Calculations on gaseous MoO2(acac)2⁻ (doublet, anion of: bis(acetylacetonato)dioxomolybdenum) with ωB97X-D3(BJ) yield a shortest Mo-O distance (center to ligand) of 1.712 Å, a longest Mo-O distance (center to ligand) of 2.268 Å, a smallest O-Mo-O angle of 71 degrees and a largest O-Mo-O angle of 171 degrees. With ωB97X-D3(BJ), we obtain for gaseous MoO2(acac) (name: (acetylacetonato)dioxomolybdenum) a shortest Mo-O distance (center to ligand) of 1.689 Å, a longest Mo-O distance (center to ligand) of 2.045 Å, a smallest O-Mo-O angle of 85 degrees and a largest O-Mo-O angle of 118 degrees. Calculations on gaseous MoO(OMe)4 with PBE0-D3(BJ) yield a shortest Mo-O distance (centre to ligand) of 1.664 Å, a longest Mo-O distance (centre to ligand) of 1.904 Å, an intrinsic atomic orbital charge on the central Mo of 1.87 e and a Bader charge on the central Mo of 2.80 e.